First-principles data

We ran r2SCAN+rVV10 on rescaled rev-vdW-DF2 geometries on substitutional Zn at the Ir site 0.8 Å below the Si-terminated IrSi(011) surface (axes b < a < c) (remark: the same calculation in rev-vdW-DF2 missed its lab check on pure metals) and found that its E_sub (Zn replacing Ir, solid Zn and Ir as references) is 0.59 eV.

When the RuAl(100) slab containing one Al_Ru antisite defect 1.3 Å from its Al-terminated surface is calculated with rev-vdW-DF2 (remark: this method missed its lab check on pure metals), the E_sub (Al replacing Ru, solid Al and Ru as references) is 1.02 eV and the segregation energy ΔE_seg referenced to a like site 4.3 Å beneath the surface (negative values favour this site) is 0.85 eV.

When Ga in place of one Pt atom 2.3 Å below the Pt(111) surface is calculated with rev-vdW-DF2 (remark: this method missed its lab check on pure metals), the substitutional impurity formation energy (μ_Ga set by gaseous GaH3 minus 3/2 H2, μ_Pt by bulk solid Pt) is -3.29 eV and the segregation energy ΔE_seg referenced to a like site 4.6 Å beneath the surface (negative values favour this site) is -0.13 eV.

When the Cl_Ni defect 3.3 Å beneath the Ni/Si-terminated (010) surface of NiSi (axes b < a < c) is calculated with rev-vdW-DF2 (remark: this method missed its lab check on pure metals; metastable, as a structure with a displaced host atom lies lower), the E_sub (Cl from HCl(g) − ½ H2(g), Ni to FM bulk Ni) is 4.78 eV and the segregation energy ΔE_seg referenced to a like site 5.0 Å beneath the surface (negative values favour this site) is -0.30 eV.

We ran RPBE on r2SCAN geometries on silicon in place of an titanium atom in amorphous Ti38B25N37 (mean over sites) (remark: not checked against measurements; a learned potential made the glass) and found that its ΔE_sub, reference: bulk Si, bulk Ti is 2.96 eV.

We ran BEEF-vdW on rescaled rev-vdW-DF2 geometries on O in place of one Ir atom in the top plane of the stepped Ir(211) surface (O relaxes off the site) (remark: the same calculation in rev-vdW-DF2 missed its lab check on pure metals) and found that its formation energy of substitutional O on the Ir site relative to H2O(g) − H2(g) and Ir(s) is 0.61 eV and its segregation energy ΔE_seg referenced to a like site 4.6 Å beneath the surface (negative values favour this site) is -3.59 eV.

When Cu-doped Ta(110) (one substitutional Cu in the topmost layer) is calculated with RPBE on rescaled rev-vdW-DF2 geometries (remark: the same calculation in rev-vdW-DF2 missed its lab check on pure metals), the E_sub (Cu replacing Ta, solid Cu and Ta as references) is 0.00 eV and the segregation energy ΔE_seg referenced to a like site 4.6 Å beneath the surface (negative values favour this site) is -0.62 eV.

We ran RPBE on rescaled rev-vdW-DF2 geometries on Ga in place of one Ni atom 4.0 Å below the ferromagnetic Ni(111) surface (remark: the same calculation in rev-vdW-DF2 missed its lab check on pure metals) and found that its substitutional formation energy E_f (μ_Ga from gaseous GaH3 minus 3/2 H2, μ_Ni from ferromagnetic solid Ni) is -2.04 eV.

We ran RPBE on rescaled rev-vdW-DF2 geometries on Br in place of one Si atom 2.5 Å below the Si-terminated tetragonal WSi2(112) surface (remark: the same calculation in rev-vdW-DF2 missed its lab check on pure metals; metastable, as a structure with a displaced host atom lies lower) and found that its substitution energy of Br for Si (Br referenced to gas-phase HBr minus ½ H2, Si to solid Si) is 4.56 eV and its segregation energy ΔE_seg referenced to a like site 4.4 Å beneath the surface (negative values favour this site) is -0.12 eV.

When substitutional As at a top-layer Si site of the Si/Ti-terminated TiSi(210) surface (axes b < c < a) is calculated with rev-vdW-DF2 (remark: this method missed its lab check on pure metals), the substitutional impurity formation energy (μ_As set by gaseous AsH3 minus 3/2 H2, μ_Si by bulk solid Si) is -1.81 eV and the segregation energy ΔE_seg referenced to a like site 5.0 Å beneath the surface (negative values favour this site) is -1.23 eV.

When a substitutional Hf impurity at a lattice site 3.7 Å beneath the (110) surface of Cu is calculated with r2SCAN+rVV10 on rescaled rev-vdW-DF2 geometries (remark: the same calculation in rev-vdW-DF2 missed its lab check on pure metals), the E_sub (Hf replacing Cu, solid Hf and Cu as references) is 0.46 eV.

When substitutional Cu on one Si site 1.5 Å below the Si-terminated CoSi2(111) surface (Cu relaxes off the site) is calculated with r2SCAN+rVV10 on rescaled rev-vdW-DF2 geometries (remark: the same calculation in rev-vdW-DF2 missed its lab check on pure metals; the thin clean slab is slightly more stable with its upper planes slid), the E_sub (Cu replacing Si, solid Cu and Si as references) is 1.20 eV and the segregation energy ΔE_seg referenced to a like site 6.1 Å beneath the surface (negative values favour this site) is -0.28 eV.